Sc6FeGe2 (P-62m) by DFT (r2SCAN) -> ρλ along the worst axis 81.1 ×10⁻¹⁶ Ω m², spin polarization P of the electric current 0.0 %
monoclinic K2ThMo3O12 (C2/c) by DFT (r2SCAN) -> elastic stiffness C11 79.4 GPa, elastic stiffness C12 28.9 GPa, elastic stiffness C13 22.6 GPa, elastic stiffness C22 53.5 GPa, elastic stiffness C23 20.8 GPa, elastic stiffness C33 83.5 GPa
orthorhombic Mg2RuB6 (Pbam) by DFT (r2SCAN) -> atomic volume 9.3 Å³ per atom
monoclinic V3Al2 (C2/c) by DFT (r2SCAN) -> bare conduction-electron plasma energy E_p 2.58 eV, lowest principal unscreened plasma frequency 2.27 eV, lowest plasmon energy 18.63 eV, solar absorptance of an opaque sample 41 %, daylight transmittance of a 10 nm film 17 %, hyperbolic bandwidth 0.00 eV
rhombohedral CeEuP2 (R-3m) by r²SCAN+rVV10 -> E_form -1.59 eV per atom
orthorhombic IrAuB (Fddd) by DFT (r2SCAN) -> boron electric field gradient (V_zz) 1.22 ×10²¹ V/m², EFG asymmetry (B) 0.75, absolute value of the nuclear quadrupole coupling constant of boron 1.20 MHz, highest-frequency B NQR line 0.654 MHz
Na2CuSiS4 (I-4) by hybrid DFT (HSE06) -> computed minimum vertical gap between the valence and conduction bands 1.84 eV
orthorhombic CaLaRhPt (Amm2) by DFT (r2SCAN) -> atomic volume 23.3 Å³ per atom